Crystal  Symmetry  Functional  Shear modulus [GPa]  Young's modulus [GPa]
K2NaSbO4  P2/c  r²SCAN  38  97
Rh3ZnGeTe  P4/nmm  r²SCAN  29  73